Computed values

PBE0-D3(BJ)/SMD//B3LYP-D4 run on Si–O bond cleavage in Si(OH)2F-OSi(OH)3 (a cluster model of SiO2) by H3PO4 in aqueous solution, 6 extra explicit H2O, [etchant] = 1 M, associative pathway (remark: this method missed its lab check) finished: ΔG(separated reactants → reactant complex) at 25 °C = -6.6 kJ mol⁻¹, activation free energy from the separated reactants to the first transition state (Si–O bond formation) at 25 °C = 30.4 kJ mol⁻¹, Gibbs energy change from the separated reactants to the first intermediate (adduct) at 25 °C = 19.7 kJ mol⁻¹, TS2 free energy referenced to the free reactants (H-transfer step, T = 25 °C) = 48.8 kJ mol⁻¹, second-intermediate free energy referenced to the free reactants (adduct, 25 °C) = 49.9 kJ mol⁻¹, G_rel of the 3rd TS (Si-O bond-breaking step, T = 25 °C, zero at isolated reactants) = 53.0 kJ mol⁻¹
r2SCAN meta-GGA run on amorphous mixed oxide of indium, gallium and zinc in the atomic proportions 3:1:1, Ga atom (bonded to 4 O; 2.61 Å from the defect) at interstitial H (charge -1; as a hydroxyl; nearest metals Zn at 2.4 Å, In at 2.6 Å, Ga at 2.6 Å, In at 2.7 Å and In at 2.9 Å) (remark: such values missed their lab check; a learned potential made the glass; metals trap two of the electrons, and in HSE06 such forms are almost never as stable as charge +1; includes a lasting rearrangement of the glass) finished: ⁷¹Ga quadrupolar coupling constant C_Q = -7.3 MHz, η_Q = 0.39
ωB97X-D3(BJ) run on gas-phase proton-transfer reaction Hf(CH3O)4 + HBr → Hf(CH3O)3Br + CH3OH finished: reacting Hf-O bond length in reactant 1 = 1.93 Å, Hf–O Mayer bond order in the first reactant (reacting bond) = 0.98, Hirshfeld charge of Hf in the first reactant = 0.88 e, reacting H-Br bond distance in reactant 2 = 1.42 Å, BO_Mayer(H–Br) of the reacting bond in reactant 2 = 0.99
ωB97M-V/C-PCM//B3LYP-D4 run on the aqueous cleavage of the Hf-O bond of Hf(OH)3-OZr(OH)3 (a cluster model of doped or mixed HfO2) by F⁻, 3 further explicit waters, etchant at 1 mol/L, a path on which the metal first binds the new group (remark: this method missed its lab check; the change with temperature is unreliable; the metal has fewer neighbors than in many solids, so may react far more easily than its film; the metal may hold too few waters; ωB97M-V's barriers on metals are below measured ones; forms with a further bridge, which can be much lower, were left out) finished: log10 k (Eyring, per bond, k in s⁻¹, 80 °C, 1 M etchant) = 3.4